Calculated properties

- MgLa3In12 [No. 123], Sr atom occupying a La lattice site (site 1 of 2), 1-in-6 replacement: DFT (PBEsol) DOS within ~0.4 eV of E_F 0.460 states/eV per atom
- CoNi2Ga3 [No. 123], Mn atom occupying a Co lattice site, 1-in-4 replacement: r2SCAN meta-GGA DOS within ~0.4 eV of E_F 0.430 states/eV per atom, spin polarization near the Fermi level -16.91 %, total spin magnetic moment of the cell 6.986 μB, maximum site-projected spin moment 3.491 μB
- Ti2W2C3 [R3m], Hf substituting for Ti (3-fold site), 1 in 8: HISS DOS within ~0.4 eV of E_F 0.266 states/eV per atom
- Y2Fe2In [No. 10]: optB86b-vdW DOS within ~0.4 eV of E_F 0.955 states/eV per atom
- La4PSe2S [No. 139]: DFT-LDA DOS within ~0.4 eV of E_F 0.435 states/eV per atom
- RhPt3 [No. 123], Cu atom occupying a Pt lattice site (site 1 of 2), +2.4% biaxial strain in the (001) plane, 1/24 doping: DFT (PBEsol) DOS within ~0.4 eV of E_F 1.543 states/eV per atom
- La3Ir7Pd2 [No. 12]: r2SCAN+D3(BJ)+SOC DOS within ~0.4 eV of E_F 0.775 states/eV per atom
- Pt5Ag3 [C2/m], Mg substituting for Ag (site 1 of 2), 1 in 9: r2SCAN+SOC DOS within ~0.4 eV of E_F 0.762 states/eV per atom
- Ba2CaMgN8 [No. 5]: r2SCAN meta-GGA DOS within ~0.4 eV of E_F 0.500 states/eV per atom
- Ag5Al [No. 8]: HSEsol DOS within ~0.4 eV of E_F 0.220 states/eV per atom
- YCu3P2 [No. 2], neutral Y vacancy, simulation box of 24 atoms: r2SCAN meta-GGA (remark: doubtful: this method may have relaxed the cell to another structure than the given one) DOS within ~0.4 eV of E_F 0.273 states/eV per atom
- SrPt4ZnSb [No. 2], neutral Pt vacancy (site 3 of 4), simulation box of 42 atoms: r2SCAN meta-GGA DOS within ~0.4 eV of E_F 0.343 states/eV per atom
- TaNi3 [P63/mmc], neutral Ta-on-Ni antisite, 24-atom cell: mBEEF DOS within ~0.4 eV of E_F 0.603 states/eV per atom
- ZrNbCAs [P-3m1], neutral As-on-C antisite (next to 6 Zr), 32-atom cell: HSE06 hybrid DFT DOS within ~0.4 eV of E_F 0.218 states/eV per atom
- PuRuB4 [No. 65], Hf atom occupying a Pu lattice site, 1-in-4 replacement: DFT (PBEsol) (remark: not the ground state) DOS within ~0.4 eV of E_F 0.708 states/eV per atom, spin polarization near the Fermi level 61.42 %, total spin magnetic moment of the cell 13.34 μB, maximum site-projected spin moment 4.062 μB
- Sr3In2Sn2 [Immm], Zn substituting for Sn, 1 in 10: r2SCAN+SOC DOS within ~0.4 eV of E_F 0.351 states/eV per atom
- Sc5CO5 [No. 12], neutral Sc self-interstitial, simulation box of 33 atoms: HSE06 hybrid DFT DOS within ~0.4 eV of E_F 0.194 states/eV per atom
- L21 TiPd2Al, Hf atom occupying a Ti lattice site, 1-in-8 replacement: HSE03 DOS within ~0.4 eV of E_F 0.574 states/eV per atom
- K2TiNbO6 [No. 99], Mn atom occupying a Ti lattice site, 1-in-4 replacement: DFT (PBEsol) DOS within ~0.4 eV of E_F 0.239 states/eV per atom, spin polarization near the Fermi level 15.85 %, total spin magnetic moment of the cell 0.289 μB, maximum site-projected spin moment 0.294 μB
- U2Sb2BiAs [P-4m2]: DFT (PBEsol) DOS within ~0.4 eV of E_F 2.158 states/eV per atom, spin polarization near the Fermi level 74.98 %, maximum site-projected spin moment 1.715 μB, mixing energy relative to USbBi and USbAs in the P4/nmm structure 18.71 meV per atom
- ZrNbMoIr [No. 216], neutral Zr-on-Ir antisite defect, simulation box of 32 atoms: HSE03 DOS within ~0.4 eV of E_F 0.399 states/eV per atom
- A15 V3Sn, Mo atom occupying a vanadium lattice site, doped with 8.33% molybdenum: HSE06 hybrid DFT DOS within ~0.4 eV of E_F 0.748 states/eV per atom
- Ti2Nb3Ta2C7 [Cm]: MS-B86bl DOS within ~0.4 eV of E_F 0.322 states/eV per atom
- Ba2Pd6CuP [No. 166]: r2SCAN+D3(BJ) DOS within ~0.4 eV of E_F 0.368 states/eV per atom
- CaInGe [No. 194], neutral Ca-on-In antisite defect, simulation box of 36 atoms: r2SCAN+SOC DOS within ~0.4 eV of E_F 0.150 states/eV per atom
- MgCu4Zn3 [No. 123], In atom occupying a Zn lattice site (site 3 of 3), 1-in-12 replacement: BEEF-vdW DOS within ~0.4 eV of E_F 0.253 states/eV per atom
- RuCo3Si8 [No. 69], Ni atom occupying a Co lattice site (site 2 of 2), 1-in-6 replacement: r2SCAN meta-GGA DOS within ~0.4 eV of E_F 0.368 states/eV per atom
- FeBi2O6 [No. 136], Si atom occupying a Bi lattice site, 1-in-8 replacement: DFT (PBEsol) DOS within ~0.4 eV of E_F 0.311 states/eV per atom, spin polarization near the Fermi level -4.92 %, total spin magnetic moment of the cell 9.703 μB, maximum site-projected spin moment 2.725 μB
- In7As2Sb5 [C2/m], neutral Sb-on-As antisite, 42-atom cell: HSE06 hybrid DFT DOS within ~0.4 eV of E_F 0.476 states/eV per atom
- Ca5Ge3 [No. 140], Pb atom occupying a Ge lattice site (8-fold site), 1-in-12 replacement: AM05 DOS within ~0.4 eV of E_F 0.514 states/eV per atom
- Hf2TaMoNb2 [No. 74]: DFT (PBEsol) DOS within ~0.4 eV of E_F 1.281 states/eV per atom, mixing energy relative to HfTaNb and HfMoNb in the P4/nmm structure 15.95 meV per atom
- 1T-tantalum disulphide, Mo atom occupying a Ta lattice site, 1-in-9 replacement: r2SCAN+D3(BJ) (remark: doubtful: a reported test of magnetic order or of stability may not show what is said of it) DOS within ~0.4 eV of E_F 0.347 states/eV per atom